DFT results

1. the reaction chain-C6* → CCCC* + C2* on Si-terminated PtSi(011) (axes b < a < c), chain-C6: a chain of bare carbon atoms: harmonic transition-state theory on RPBE//rev-vdW-DF2 log10 of the forward rate constant in s⁻¹ (200 °C) -12.1, log10 of the forward rate constant in s⁻¹ (300 °C) -7.8, log10 of the forward rate constant in s⁻¹ (400 °C) -4.7, log10 of the backward rate constant in s⁻¹ (300 °C, per site at unit coverages) 2.6
2. the gas-phase dissociative ionization e⁻ + TiFCl3 → TiFCl2 + Cl⁺ + 2 e⁻: CCSD(T)//ωB97X-D3(BJ) (remark: not checked against measurements; some of this molecule's thresholds have a large triples correction) thermochemical threshold energy at 0 K 16.87 eV
3. amorphous In-Ga-Zn-O (In:Ga:Zn = 4:1:1), In atom (bonded to 5 O; 2.12 Å from the defect) at an O vacancy holding one H (charge +1; as H on metal; the missing O was bonded to 4 In; nearest metals In at 2.0 Å, In at 2.1 Å, In at 2.2 Å, In at 2.8 Å and In at 3.7 Å): LAK on r2SCAN geometries (remark: such values missed their lab check, which had only other elements; a learned potential made the glass) quadrupole coupling C_Q of ¹¹⁵In -232 MHz
4. Al (Fm-3m), Cu on Al's site next to a vacancy of Al, in the lowest form on its migration path: RPBE (remark: a rival form or path lies close; the same calculation in PBEsol missed its lab check) relaxation volume -10.6 Å³